Simulation summary

| Compound | Case | Method | Remark | Reaction enthalpy ΔHr (298 K) [kJ mol⁻¹] | Free enthalpy of reaction ΔrG at 100 °C and 1 bar [kJ mol⁻¹] | Free enthalpy of reaction ΔrG at 200 °C and 1 bar [kJ mol⁻¹] | Free enthalpy of reaction ΔrG at 300 °C and 1 bar [kJ mol⁻¹] | Free enthalpy of reaction ΔrG at 400 °C and 1 bar [kJ mol⁻¹] |
|---|---|---|---|---|---|---|---|---|
| the gas-phase reaction Ru(C2H5)Cp(CO) + SiH(OSiH3)3 → RuH(Si(OSiH3)3)(C2H5)Cp(CO) | second reactant: a molecular model of a hydride; surface modeled: silica | ωB97M-V//ωB97X-D3(BJ) | not checked against measurements; the bond is only partly broken in the product | -111.5 | -37.4 | -16.9 | 3.5 | 23.8 |